| formula | case | method | remark | energy of the saddle point relative to the starting site (without zero-point energy) [eV] |
|---|---|---|---|---|
| inward diffusion of F at the Si/Ti-terminated C54-TiSi₂(131) surface | axes a < b < c, the most weakly bound atom of an adsorbed layer of 9.5 F atoms/nm² (7 per cell), with the others left on the surface, from its most stable site up to 2.15 Å deep to that 2.15 to 4.3 Å deep | BEEF-vdW on rescaled rev-vdW-DF2 geometries | not checked against measurements; metastable, as a structure with a displaced host atom lies over 1 eV lower; the saddle leads to a state with a displaced host atom; not the effective barrier, as the route passes a lower minimum that would trap the atom | 1.01 |
| outward diffusion of O at the Mo/Si-terminated tetragonal MoSi₂(110) surface | weakest-bound O_ads of 5 per cell (9.3 atoms nm⁻²), starting 2.15–4.3 Å below the surface and ending in the first 2.15 Å below it, both at minimum-energy sites, coadsorbates staying on the surface | rev-vdW-DF2 | not checked against measurements; the saddle leads to a state with a displaced host atom; not the effective barrier, as the route passes a lower minimum that would trap the atom | 0.37 |